Calculated properties

r2SCAN+rVV10 gives P-6m2 WN(0001) on P63/mmc Co(0001) a separation work of 5.78 J/m^2, a shortest interatomic distance across the interface of 2.41 angstrom and an interfacial contact potential of 0.203 eV. r2SCAN+rVV10 predicts that monolayer MoSe2 stacked on monolayer PtSe2 has an areal binding energy of 16.0 meV Å⁻², a d_int of 3.50 angstrom and an interface dipole of -0.0579 eV. r2SCAN+rVV10 with HSE06 band edges gives a film of Mo3B2(100) on YCuO2(11-22) (remark: this method failed a lab check: a barrier's change between two metals on one substrate) an n-type Schottky barrier of 1.86 eV and a p-type Schottky barrier of 2.06 eV. r2SCAN+rVV10 predicts that Fm-3m La(100) on Fm-3m Yb(100) has a separation work of 1.55 J/m^2, a shortest interatomic distance across the interface of 3.72 angstrom and an interfacial contact potential of 0.0655 eV. r2SCAN with HSE06 band edges predicts that a Sm contact on CdZnTe2(001) (remark: this method failed a lab check: a barrier's change between two contacts on one III–V crystal; this method failed a lab check: a barrier's change between two nitrides or other such compounds on Si or Ge; 4f levels left out) has an n-type Schottky barrier of 0.179 eV and a p-type Schottky barrier of 1.30 eV. r2SCAN+rVV10 gives SrZnF4(101)/MgAl2C2(10-11) a separation work of 1.76 J/m^2, a shortest interatomic distance across the interface of 1.78 angstrom and an interface dipole of 0.509 eV. a dielectric-dependent hybrid + SOC gives the KNbO3/K0.5Ag0.5TaO3 heterojunction on KNbO3(001) (remark: this method failed a lab check: barrier for electrons) a conduction band offset Ec(K0.5Ag0.5TaO3) − Ec(KNbO3) of 0.750 eV. r2SCAN+rVV10 with HSE06 band edges predicts that I4/mmm Ba3In2O6(001) on F-43m AlSb(110) has a valence band offset Ev(Ba3In2O6) − Ev(AlSb) of -1.94 eV and a conduction band offset Ec(Ba3In2O6) − Ec(AlSb) of -1.38 eV.